{"formula": "amorphous In-Ga-Zn-O (In:Ga:Zn = 2:1:3)", "case": "O atom (bonded to 3 Zn at 1.81 to 1.94 Å), sample 5, generated by quenching, no defect introduced", "xc": "LAK on r²SCAN geometries", "remark": "such values missed their lab check; a learned potential made the glass", "NQCC C_Q for ¹⁷O [MHz]": 4.57}
{"formula": "low-density amorphous structure of InGaZnO4 at 5.53 grams per cubic centimetre", "case": "O atom (neighbours Zn at 1.96 Å (which has 4 O), Zn at 2.14 Å (4 O), In at 2.14 Å (6 O), In at 2.21 Å (3 O); 2.95 Å from the defect) at an O vacancy (charge 0; the missing O was bonded to 2 In and 1 Zn; nearest metals In at 1.6 Å, In at 1.9 Å, Zn at 3.4 Å, Zn at 3.4 Å and Zn at 3.5 Å), smeared by 1 eV, energy axis anchored to the peak position measured for ZnO", "xc": "LAK with a full core hole on r²SCAN geometries", "remark": "not checked against measurements; a learned potential made the glass", "cross-section at the top of the only O K-edge NEXAFS peak [Mb]": 1.05}
{"formula": "monoclinic ZrO2", "sg": "P21/c", "case": "C on O's site next to Si on Zr's site, charge -1, spin 1/2, on the O site with 4 Zr at a mean 2.21 Å, about C1 symmetry, nucleus: O with 3 Zr at 2.04 to 2.17 Å, 3.12 Å from the atom with the most spin", "xc": "PBEsol on HSE06 geometries", "remark": "this charge is never the stable one", "a_iso(¹⁷O) [MHz]": -5.29, "anisotropic ¹⁷O hyperfine coupling constant b (A∥ = a + 2b) [MHz]": -3.23, "¹⁷O C_Q [MHz]": -0.70, "atomic spin population (Voronoi partitioning) [electrons]": 0.026}
{"formula": "Al4Sb3As", "sg": "P-43m", "case": "Cu on Al's site, an ordered alloy, in the growth that favours it most, with chemical potentials relative to the elements of -0.11 eV for Cu and -0.48 eV for Al", "xc": "r²SCAN+rVV10 with HSE06 band edges + a polaron self-interaction correction", "remark": "not checked against measurements", "defect formation energy ΔH_D,q (q = -1, E_F = E_V) [eV]": 2.14, "defect formation energy at mid-gap [eV]": 1.43}
{"formula": "rutile-structured TiO2 with 2 indium substituted for titanium and 2 interstitially incorporated hydrogen per 8 formula units", "case": "lowest arrangement found, stress-free, space group Pm, the ideal rutile cell's axes a ≤ b, single domain at 0 K and fixed strain", "xc": "DFT (PBEsol)", "remark": "the same calculation in r2SCAN+rVV10 missed its lab check; the cell is polar, so this may be a frozen ferroelectric's response; undoped rutile TiO2 comes out much too soft", "large-signal permittivity along b over ±1 MV/cm": 83.8, "field-induced polarization at 1 MV/cm along the b axis, for the stiffer field polarity [μC/cm²]": 5.82, "stored energy density at 1 MV/cm along the b axis for the stiffer field polarity [J/cm³]": 2.74, "field-induced polarization at 1 MV/cm along b in the softer sense [μC/cm²]": 8.84, "stored energy density at 1 MV/cm along the b axis for the softer field polarity [J/cm³]": 4.68}
{"formula": "2H-MoS2:Cl (P63/mmc, 6.25% S-site substitution, [Cl] = 2.3×10²¹ cm⁻³)", "case": "bulk layered crystal, periodic array of neutral dopants, at the undoped r2SCAN+rVV10 lattice, a competing form, site symmetry m", "xc": "r²SCAN+rVV10", "remark": "not checked against measurements", "energy above the ground-state defect configuration with 3m site symmetry [eV]": 0.00, "⟨d_NN⟩ around Cl [Å]": 2.568, "minimum nearest-neighbour distance of Cl [Å]": 2.484, "maximum nearest-neighbor (NN) distance d_max of Cl [Å]": 2.736, "shift of Cl away from its nominal lattice site [Å]": 0.24, "magnetic moment per dopant atom [μB]": 0.99}
{"formula": "combined attack of H3PO4(aq) and H3O⁺(aq) that cleaves the Si–N bond in silicon nitride modeled as the cluster Si(NH2)2(OH)-NH2", "case": "associative mechanism, 3 additional explicit waters, preformed etchant complex at 1 mol/L", "xc": "ωB97M-V/SMD//B3LYP-D4", "remark": "this method missed its lab check", "free energy of the pre-reaction complex with respect to the isolated reactants at 25 °C [kJ/mol]": -36.3, "ΔG of the first intermediate (adduct) vs. separated reactants at 25 °C [kJ/mol]": -105.0, "G(TS2) − G(separated reactants) for H transfer at 25 °C [kJ/mol]": -87.7, "relative Gibbs energy of the adduct INT2 (25 °C, separated reactants as zero) [kJ/mol]": -100.5, "relative Gibbs energy of the third transition state (Si-O bond formation, 25 °C, separated reactants = 0) [kJ/mol]": -72.4, "relative free energy ΔG of the adduct INT3 at 25 °C with the separated reactants as reference [kJ/mol]": -120.5}
{"formula": "α-cristobalite SiO2(101) surface with 4.9 single silanol groups per nm²", "case": "loss peak (mostly the O-H stretch of OH bonded to Si) in the infrared difference spectrum (after less before, reacting groups only, field normal to the surface, 20 cm-1 line width) of the step O-SiMe3* + AlMe2(OiPr) → O-AlMe(OiPr)* + SiMe4 (earlier: SiMe3(NMe2) binds at O-H and loses NMe2 as HNMe2), cell area 1.6 nm²", "xc": "r²SCAN+rVV10", "remark": "such values missed their lab check in r2SCAN+rVV10; the product may have lower forms", "harmonic normal-mode frequency [cm^-1]": 3783}
{"formula": "Ru(0001), with a quarter layer of O in hcp hollows (2×2)", "case": "band of the C-H stretch of CH3 bonded to N (mixed with the antisymmetric C-H stretch of CH3 bonded to N; the 2nd highest in wavenumber of 4 such; 2 modes per cell) at the reacting site after the step Hf(NMe2)4 → Hf(NMe2)3* + NMe2*, 1.0 nm² cell", "xc": "DFT (PBEsol)", "remark": "the product may have lower forms", "average length of the bonds undergoing the stretching vibration [Å]": 1.113}
{"formula": "Sc-doped InGaZnO4 (R3m, 11.1% of Ga sites substituted, 1.4×10²¹ cm⁻³)", "case": "crystalline, Ga and Zn in distinct layers, ordered neutral dopants, lattice constants fixed at pristine r2SCAN values, SOC neglected", "xc": "r2SCAN meta-GGA", "remark": "not checked against measurements", "VBM energy of the doped crystal relative to the pristine VBM, after alignment at the host cores [eV]": 0.005, "valence-band-edge spectral weight after doping [%]": 99, "percentage contribution of scandium to the valence band maximum (VBM) [%]": 0.3, "E_C(doped) − E_C(undoped) with the host cores aligned [eV]": 0.134, "CBM spectral weight [%]": 96, "Sc character of the CBM [%]": 0.9}
{"formula": "polar orthorhombic (Pca21) Hf0.25Zr0.75O2 with La on 12.5% of the cation sites and compensating vacancies on 3.12% of the O sites", "case": "σ = 0, Zr21Hf7La4O62 SQS (one configuration), monodomain, direction 1 = longest axis, direction 3 = +P defined from the fluorite structure", "xc": "DFT-LDA", "remark": "not checked against measurements; the polar phase is strongly distorted", "elastic constant C44 [GPa]": 66, "elastic constant C55 [GPa]": 64, "elastic constant C66 [GPa]": 81}
{"formula": "orthorhombic silicon carbodiimide nitride", "sg": "Aea2, #41", "case": "substitutional Be impurity at the Si site", "xc": "HSE06 hybrid DFT", "emission FWHM at 300 K for electron capture in charge state -1 [eV]": 0.65}
{"formula": "diamond-cubic germanium", "case": "C interstitial, at the measured lattice, charge +1, spin 1/2, about C2v symmetry, nucleus: Ge with 4 Ge at 2.43 to 2.45 Å, 7.04 Å from the atom with the most spin, mean of 4 alike", "xc": "HSE06 hybrid DFT", "remark": "the isotropic part lacks core polarization", "smallest-magnitude principal value of the ⁷³Ge hyperfine tensor [MHz]": -1.03, "intermediate-magnitude principal value of the ⁷³Ge hyperfine tensor [MHz]": -1.06, "germanium-73 hyperfine interaction along the principal axis of strongest coupling [MHz]": -1.52}
{"formula": "Ga7AlAs8", "sg": "F-43m", "case": "Hf on Al's site, an ordered alloy", "xc": "r2SCAN meta-GGA", "net atomic charge of Hf from Bader analysis, defect charge state +1 [e]": 1.83, "net atomic charge of Hf from Bader analysis, defect charge state 0 [e]": 1.65}
{"formula": "zinc-blende gallium arsenide", "sg": "F-43m, #216", "case": "defect pair of a Ga-on-As antisite defect and a Ga-on-As antisite defect, charge -2, atom: As with 4 Ga at 2.40 to 2.46 Å, 3.9 Å from the defect", "xc": "HSE06 ΔSCF on r²SCAN geometries", "remark": "such values missed their lab check; one k-point can split like atoms by about 0.3 eV", "As 3d XPS chemical shift relative to the defect-free host [eV]": -0.73}
{"formula": "4H-silicon carbide", "case": "defect pair of a substitutional Cl impurity at the C site and a substitutional vanadium impurity at the Si site, S = 3/2 defect in 4H, Q = +1, occupying C_k and Si_k, ~Cs symmetry", "xc": "PBEsol on HSE06 geometries", "total carbon spin population [electrons]": 0.43, "total chlorine spin population [electrons]": 0.08, "total silicon spin population [electrons]": 0.89, "total vanadium spin population [electrons]": 1.60}
{"formula": "InP(110) (clean surface)", "case": "surface In atom (bonded to 3 P, and to N of the adsorbate; 0.4 Å below the adsorbate-free surface's top heavy atom; one of 2 alike) beside intact adsorbed Hf(NMe2)4, coverage 0.68 × 10¹⁴ cm⁻²", "xc": "PBEsol ΔSCF on r²SCAN+rVV10 geometries", "remark": "its lab check passed, but had no case like this", "XPS chemical shift of In 3d5/2 from the substrate component [eV]": -0.08}
{"formula": "lutetium-doped HfO2, antipolar orthorhombic phase (Pbca), 6.25% of cation sites doped, 1.56% of oxygen sites vacant as compensation", "case": "epitaxially strained to the (001) plane of the polar phase at 0% biaxial strain, in its own lowest-energy orientation, single Hf30Lu2O63 SQS", "xc": "r2SCAN meta-GGA", "remark": "not checked against measurements", "energy referenced to the polar Pca21 film [meV per formula unit]": -10.1}
{"formula": "the aqueous oxidation of the Si-H bond of SiH(SiH3)2-H (a cluster model of silicon) by HO2⁻", "case": "2 further explicit waters, etchant at 1 mol/L, multistep oxidation", "xc": "B3LYP-D4/C-PCM", "remark": "this method missed its lab check", "free energy rise between the two structures that determine the ωB97M-V barrier (25 °C) [kJ/mol]": 86.2}
{"formula": "a-GaZnO (Ga:Zn = 2:1)", "case": "Zn atom (bonded to 4 O; 3.95 Å from the defect) at interstitial H (charge -1; as H on metal; nearest metals Ga at 1.6 Å, Zn at 1.8 Å, Ga at 2.9 Å, Ga at 3.2 Å and Zn at 3.2 Å)", "xc": "r2SCAN meta-GGA", "remark": "such values missed their lab check; a learned potential made the glass; usually not the lowest form at this charge", "⁶⁷Zn NQCC (C_Q) [MHz]": -24.9, "asymmetry parameter η of the electric field gradient tensor": 0.16}
{"formula": "Co at the Σ3(112)[1-10] symmetric tilt GB in fcc Ir", "case": "boundary loaded with 1.38 solute atoms per nm²", "xc": "RPBE", "remark": "the same calculation in r2SCAN missed its lab check", "segregation energy at the most favorable segregation site, referenced to the lowest-energy bulk Ir site (negative means segregation is favorable) [eV]": -0.10}
{"formula": "reaction Ti(N(CH3)2)2* → Ti(CH3NCH2)(N(CH3)2)* + H* on Si/Ti-terminated Ti5Si3(0001)", "xc": "rev-vdW-DF2", "remark": "this method puts whole depositions too far uphill; the program warned about an electronic state", "ΔE of reaction with adsorbates at infinite separation [eV]": -1.70}
{"formula": "β-gallium oxide", "case": "defect pair of a substitutional S impurity at the O site and a substitutional S impurity at the O site, defect charge +1, S = 1/2, O positions (3 × Ga, d_avg = 1.91 Å) and (3 × Ga, d_avg = 1.91 Å), approx. point symmetry -1 (C_i)", "xc": "HSE06 hybrid DFT", "remark": "this charge is never the stable one", "total gallium spin population [electrons]": 0.10, "total oxygen spin population [electrons]": 0.16, "total sulfur spin population [electrons]": 0.74}
{"formula": "a-GaZnO (Ga:Zn = 1:2)", "case": "Ga atom (bonded to 4 O; 3.74 Å from the defect) at interstitial H (charge -1; as H on metal; nearest metals Zn at 1.7 Å, Ga at 1.8 Å, Ga at 2.7 Å, Zn at 2.8 Å and Zn at 3.0 Å)", "xc": "HSE06 on r²SCAN geometries", "remark": "such values missed their lab check; a learned potential made the glass; usually not the lowest form at this charge; includes a lasting rearrangement of the glass; the sign means little, as η is near 1", "⁷¹Ga quadrupolar coupling constant C_Q [MHz]": 14.8}